Computed values

crystal, method, remark, hole barrier [eV]
a-Si0.7B0.3O1.85/GaN gate stack, r2SCAN with hybrid band edges, a learned potential made the glass, 2.83
Bi2O2Te(101) covered by Pt2Si(101), r2SCAN+rVV10 with HSE06 band edges, this method failed a lab check: a barrier's change between two metals on one substrate, 0.555